Calculated properties

With DFT-PBE, we obtain for Ga3AlP4 in R3m (-1.2% biaxial strain in the (0001) plane) a lattice constant a of 3.846 Å, a lattice constant c of 76.66 Å, a density of 3.652 g/cm³, a mean distance to the nearest neighbour of 2.365 Å, a shortest distance from Ga to its first shell of neighbours of 2.364 Å and a longest distance from Ga to its first shell of neighbours of 2.386 Å.
Calculations on CoCu3Al8 in C2 with DFT-PBEsol yield a lattice constant a of 7.565 Å, a lattice constant b of 5.971 Å, a lattice constant c of 7.721 Å, a density of 4.547 g/cm³, a mean distance to the nearest neighbour of 2.448 Å and a β of the conventional cell of 102.9 °.
With DFT-PBE, we obtain for monoclinic Ni4GeSi3 in Pm ((010) biaxial strain, ε = +2.4%) a lattice constant a of 5.332 Å, a lattice constant b of 3.276 Å, a lattice constant c of 5.808 Å, a density of 6.410 g/cm³, a mean distance to the nearest neighbour of 2.312 Å and a shortest distance from Ni to its first shell of neighbours of 2.290 Å.
With DFT-PBE, we obtain for MgZnO2 in P-4m2 (-0.75% biaxial strain in the (001) plane) a lattice constant a of 3.260 Å, a lattice constant c of 4.602 Å, a density of 4.133 g/cm³, a mean distance to the nearest neighbour of 1.988 Å, a shortest distance from Mg to its first shell of neighbours of 1.981 Å and a longest distance from Mg to its first shell of neighbours of 1.981 Å.
Calculations on monoclinic ZrHfSr2N4 in C2/m (uniaxial strain ∥ [100]: +3%) with DFT-PBEsol yield a lattice constant a of 12.25 Å, a lattice constant b of 3.316 Å, a lattice constant c of 5.758 Å, a density of 7.221 g/cm³, a mean distance to the nearest neighbour of 2.340 Å and a shortest distance from Hf to its first shell of neighbours of 2.244 Å.
With DFT-PBEsol, we obtain for orthorhombic Cu3Rh in Cmmm a lattice constant a of 5.208 Å, a lattice constant b of 7.139 Å, a lattice constant c of 2.591 Å, a density of 10.12 g/cm³, a mean distance to the nearest neighbour of 2.561 Å and a shortest distance from Rh to its first shell of neighbours of 2.561 Å.
Calculations on MoTiSe3Te in P21/m (-1% uniaxial strain along [100]) with rev-vdW-DF2 yield a lattice constant a of 6.148 Å, a lattice constant b of 3.452 Å, a density of 6.340 g/cm³, a mean distance to the nearest neighbour of 2.581 Å, a shortest distance from Se to its first shell of neighbours of 2.519 Å and a longest distance from Se to its first shell of neighbours of 2.569 Å.
With DFT-PBEsol, we obtain for tetragonal AlIn5P6 in P-4m2 (under 3 GPa) a lattice constant a of 4.057 Å, a lattice constant c of 17.16 Å, a density of 4.626 g/cm³, a mean distance to the nearest neighbour of 2.471 Å, a shortest distance from In to its first shell of neighbours of 2.504 Å and a longest distance from In to its first shell of neighbours of 2.512 Å.
With DFT (r2SCAN), we obtain for tetragonal ZnAu2SiS4 in I-42m (under 4 GPa) a lattice constant a of 5.188 Å, a lattice constant c of 11.61 Å, a density of 6.543 g/cm³, a mean distance to the nearest neighbour of 2.237 Å, a shortest distance from Zn to its first shell of neighbours of 2.317 Å and a longest distance from Zn to its first shell of neighbours of 2.317 Å.
Calculations on cubic TiNbSnSrO6 in F-43m (under 5 GPa) with DFT-PBE yield a lattice constant a of 7.937 Å, a density of 5.887 g/cm³, a mean distance to the nearest neighbour of 2.140 Å, a shortest distance from Nb to its first shell of neighbours of 1.998 Å, a longest distance from Nb to its first shell of neighbours of 1.998 Å and a change in volume of -2.713 %.
With DFT-PBEsol, we obtain for orthorhombic TaNb3As2Bi2 in Pmm2 a lattice constant a of 3.581 Å, a lattice constant b of 3.593 Å, a lattice constant c of 12.30 Å, a density of 10.78 g/cm³, a mean distance to the nearest neighbour of 2.689 Å and a shortest distance from Nb to its first shell of neighbours of 2.632 Å.
With DFT (r2SCAN), we obtain for tetragonal Ti4HfN5 in I4/m (uniaxial strain ∥ [001]: +2%) a lattice constant a of 6.783 Å, a lattice constant c of 4.401 Å, a density of 7.215 g/cm³, a mean distance to the nearest neighbour of 2.105 Å, a shortest distance from Ti to its first shell of neighbours of 2.091 Å and a longest distance from Ti to its first shell of neighbours of 2.201 Å.
Calculations on rhombohedral SnPb4Se5 in R-3m ((0001) biaxial strain, ε = -0.5%) with DFT-PBEsol yield a lattice constant a of 4.271 Å, a lattice constant c of 52.89 Å, a density of 8.002 g/cm³, a mean distance to the nearest neighbour of 3.024 Å, a shortest distance from Se to its first shell of neighbours of 2.983 Å and a longest distance from Se to its first shell of neighbours of 3.049 Å.
Calculations on orthorhombic Ti2HfSrBa2O9 in Cmmm with DFT (r2SCAN) yield a lattice constant a of 5.697 Å, a lattice constant b of 17.06 Å, a lattice constant c of 4.044 Å, a density of 6.596 g/cm³, a mean distance to the nearest neighbour of 2.148 Å and a shortest distance from Sr to its first shell of neighbours of 2.828 Å.
With rev-vdW-DF2, we obtain for hexagonal ZnSnSSe in P-6m2 (under 4 GPa) a lattice constant a of 3.787 Å, a lattice constant c of 16.06 Å, a density of 4.915 g/cm³, a mean distance to the nearest neighbour of 2.463 Å, a shortest distance from S to its first shell of neighbours of 2.214 Å and a longest distance from S to its first shell of neighbours of 2.214 Å.
With DFT (r2SCAN), we obtain for breithauptite (NiSb) in P63/mmc (-1% uniaxial strain along [0001]) a lattice constant a of 3.937 Å, a lattice constant c of 5.079 Å, a density of 8.791 g/cm³, a mean distance to the nearest neighbour of 2.571 Å, a shortest distance from Sb to its first shell of neighbours of 2.604 Å and a longest distance from Sb to its first shell of neighbours of 2.604 Å. Experimentally, unstrained NiSb (P63/mmc) has a density of 8.75 g/cm³ (300 K). Experimentally, unstrained NiSb (breithauptite, NiAs type, P63/mmc) has a = 3.938 Å (X-ray diffraction).